First-principles data

## Si vacancy near the interface of SiO2 on the (11-20) face of 4H-SiC, 5.3 Å inside the 4H-SiC as measured from interface 1, site with 4 bonds to C
HSE06 results
remark: one site in one model; this method missed its lab check
vertical level above valence band of 4H-SiC (charge -2 to -3): 3.10 eV
relaxation energy after the vertical transition (charge -2 to -3): 0.35 eV
vertical level above valence band of 4H-SiC (charge -3 to -2): 2.42 eV
relaxation energy after the vertical transition (charge -3 to -2): 0.34 eV
mass-weighted displacement ΔQ between the charge states (-2/-3): 0.9 amu^½ Å

## near-interfacial C_i defect in the Al2O3-on-4H-SiC(0001) structure, 0.7 Å into the amorphous Al2O3 from interface 1, the Si face, (0001), of 4H-SiC against Al2O3, bonded to 1 C + 3 Si at charge +2, bonded to 4 Si at charge -2
HSE06 results
remark: one site in one model; a metastable level; includes a wider rearrangement of the stack; its depth differs with its charge; this method missed its lab check; includes rebonding
vertical level above valence band of 4H-SiC (charge +1 to +2): 1.15 eV
relaxation energy after the vertical transition (charge +1 to +2): 1.71 eV
mass-weighted displacement ΔQ between the charge states (+2/+1): 3.7 amu^½ Å